Simulation summary

r2SCAN+rVV10 run on Na4Si3B3O12Br in P-43n, cubic finished: magnetic moment = 0.00 μB per atom
r2SCAN+U run on Mg12Ni23VO36 in Cm finished: magnetic moment = 0.01 μB per atom